DFT results

r2SCAN run on Rh [Fm-3m], cleavage through a sheet of Pb on Rh sites in the (111) plane, 4.0 Pb per nm² or 1 per 4 primitive cells of the plane, neutral cell, cut between atomic planes 2.19 Å apart (remark: this method missed its lab check; r2SCAN probably overstates the clean faces' magnetism) finished: E_seg per Pb atom (bulk → relaxed cleavage surface, negative values weaken cohesion) = -2.27 eV, relative shift of the relaxed separation work from the pure-crystal value = -32.0 %